At the r²SCAN level, tetragonal YTa2Ru3 (P4/mmm) shows a phonon resistivity ρ_ph perpendicular to c at T = 300 K of 51.23 μΩ·cm, a c-axis electron-phonon resistivity at 300 K of 71.50 μΩ·cm, an electron-phonon coupling constant λ of 0.777 and a mean free path l_e of conduction electrons at 300 K of 5.612 nm.